We ran r2SCAN+rVV10 on a free-standing (010) film of 6 cation layers cut from monoclinic (P21/c) ZrO2 (at +1.5% biaxial strain, bare) (remark: not checked against measurements; the k-mesh can miss a band edge) and found that its EA (bulk band edge, mean of both faces) is 3.83 eV. When a free-standing (-101) slab of monoclinic (P21/c) Hf0.5Zr0.5O2 with 8 cation layers (cations ordered in alternating Hf and Zr planes, 5 H2O per surface, in-plane cell area 35 Å²) is calculated with one-shot HSE06 on r2SCAN+rVV10 orbitals and geometries (remark: not checked against measurements; some molecules are loosely bound and turn easily; sensitive to the arrangement of H; the k-mesh can miss a band edge), the EA (bulk band edge, mean of both faces) is 1.56 eV. When a free-standing (101) film of 8 cation layers cut from polar orthorhombic (Pca21) HfO2 (polar axis c, with 2 × (F⁻ added on the positive face and O replaced by F on the negative face) per 36 Å² cell) is calculated with HSE06 on r2SCAN+rVV10 geometries (remark: not checked against measurements; it may have no barrier to the lower form; only metastable; the k-mesh can miss a band edge), the electron affinity from the bulk CBM at the positive polar surface is 2.10 eV and the electron affinity E_vac − E_C (bulk E_C, surface with negative bound polarization charge) is 1.53 eV. We ran one-shot HSE06 on r2SCAN+rVV10 orbitals and geometries on a free-standing (100)-cut membrane of rutile-structured TiO2 (P42/mnm) comprising 6 cationic layers (both faces substituted, each with 3 × (NH instead of O) per 54 Å², 2×2 cell) (remark: not checked against measurements; sensitive to the arrangement of H; one-shot gaps come out too wide in this compound; the k-mesh can miss a band edge) and found that its higher-vacuum-level-side electron affinity is 3.06 eV, its E_vac − E_CBM on the side where the vacuum level is lower is 3.03 eV and its theoretical energy gap (counting any surface states) is 3.62 eV.